Formula; Symmetry; Case; Theory; Remark; Result
amorphous 4:1:1 indium-gallium-zinc oxide; -; "In atom (bonded to 5 O; 3.02 Å from the defect) at interstitial H (charge +1; as a hydroxyl; nearest metals Ga at 2.7 Å, In at 2.7 Å, In at 2.8 Å, In at 2.9 Å and In at 3.0 Å)"; HSE06 on r2SCAN geometries; "such values missed their lab check, which had only other elements; a learned potential made the glass; includes a lasting rearrangement of the glass"; quadrupole coupling C_Q of ¹¹⁵In 235 MHz
wurtzite GaN; P63mc; Fe on Ga's site next to In on Ga's site, charge 0, spin 5/2, about Cs symmetry, nucleus: Ga with 4 N at 1.94 to 1.95 Å, 3.24 Å from the atom with the most spin, mean of 2 alike; PBEsol on HSE06 geometries; the isotropic part lacks core polarization; "isotropic ⁶⁹Ga hyperfine coupling a 9.99 MHz; axial ⁶⁹Ga hyperfine coupling b (A∥ = a + 2b) 1.13 MHz"
hydroxylated (001) face of anatase-phase TiO2 bearing 4.7 terminal OH groups per square nanometer; -; "surface Ti atom (bonded to 5 O, and to F of the adsorbate; 1.7 Å below the adsorbate-free surface's top heavy atom; Ti-O 1.75 to 2.14 Å, Ti-adsorbate F 2.03 Å) beside intact adsorbed MoF6, adsorbed at an areal density of 0.78/nm²"; HSE06 ΔSCF on r2SCAN+rVV10 geometries; "its lab check passed, but had no case like this; the real surface's full reconstruction is left out; its calibration, in a metal, may not carry over; at best metastable, as a reacted form is lower; less sure for a transition metal in a compound"; core-level Ti 2p3/2 binding energy (from the vacuum level of the adsorbate-free surface, calibrated to one measured line) 463.85 eV
ZnO; -; Fe in an interstitial position, 1 × 10^20 defects per cm^3, each with charge +2 and 4 unpaired electrons, no phonon scattering by free carriers; r2SCAN + T-matrix and Boltzmann transport; "this method missed its lab check on dopants that give free carriers; the defect's scattering is probably a little low; leaves out scattering by the defect's spin or reorientation"; "mean phonon-defect scattering rate from the force-constant change alone (1.5 THz) 11 ns⁻¹; mean phonon-defect scattering rate from the force-constant change alone (2 THz) 62 ns⁻¹; mean phonon-defect scattering rate from the force-constant change alone (3 THz) 93 ns⁻¹; mean phonon-defect scattering rate from the force-constant change alone (4 THz) 99 ns⁻¹"
monoclinic Al3YN4; No. 8; Be incorporated on the Y sublattice, alloy with an ordered atomic arrangement; r2SCAN with HSE06 band edges; "a charge may not be stable; this method missed its lab check on levels"; "zero phonon line (electron capture at charge 0) 2.13 eV; relaxation energy (electron capture at charge 0) 0.90 eV; mean phonon energy (electron capture at charge 0) 72 meV; lower bound on the Huang Rhys factor (electron capture at charge 0) 12.5; classical barrier to nonradiative capture (electron capture at charge 0) 0.42 eV; emission width at 300 K (electron capture at charge 0) 0.64 eV"
gas-phase dissociative ionization e⁻ + BMe2(tBu) → BMe2 + tBu⁺ + 2 e⁻; -; -; CCSD(T)//ωB97X-D3(BJ); not checked against measurements; thermochemical threshold energy at 0 K 10.84 eV
an extra Ni atom in amorphous Al3O3N; -; charge 0, mean over cells' lowest sites; PBEsol on r2SCAN geometries; "not checked against measurements; a learned potential made the glass"; "solution energy (against bulk Ni) 1.97 eV; solution energy (against a free Ni atom) -3.49 eV"
bare β-Ga2O3(010); -; ordered monolayer of the sulfonic acid C18H38O3S (R-SO3H → RSO3* + H*, R = octadecyl, H* on a surface anion), 4.37 molecules per nm², 3 per cell; BEEF-vdW on rev-vdW-DF2 geometries; "not checked against measurements; the uncoated surface has a lower, rebuilt form"; reaction energy per molecule (from the uncoated surface and the gas, negative if favourable) -3.48 eV